First-principles data

Ge-H bond oxidation by CH3CO3H with HF in aqueous solution, Ge(SiH3)3-H cluster model of SiGe, 3 extra explicit H2O, preassociated etchant at 1 mol/L, concerted oxidation by ωB97M-V/SMD//B3LYP-D4 (remark: this method missed its lab check; probably too high, as this functional overestimates saddles with a long O-O bond) => electronic energy of the transition state relative to the separated reactants (Ge-O forms, H-O forms, Ge-H breaks and O-O breaks) 82.2 kJ/mol